Calculated properties

Task: estimate the DD-r2SCANH result for MgBeSiO4 in I-4, tetragonal.
Answer: calculated E_g 9.39 eV